Computed values

With SevenNet-l3i5 (machine-learned potential), we obtain for GaTi$_6$As (No. 187) a volume of 16.1 Å³/atom.